Computed values

When InAlP₂ (P-4m2) containing 1.4×10²¹ Cd atoms/cm³ in place of 12.5% of the In atoms (atomically ordered alloy, neutral dopants on a regular lattice, r2SCAN cell of the dopant-free crystal, SOC off) is calculated with HSE06 on r2SCAN geometries (remark: not checked against measurements), the energy of the conduction valley at 0.21 of the way from Γ to Z relative to the band edge (undoped host) is 0.135 eV, the change on doping in the energy of the conduction valley at 0.21 of the way from Γ to Z relative to the band edge is 0.005 eV, the energy of the conduction valley at R relative to the band edge (undoped host) is 0.323 eV and the change on doping in the energy of the conduction valley at R relative to the band edge is 0.022 eV.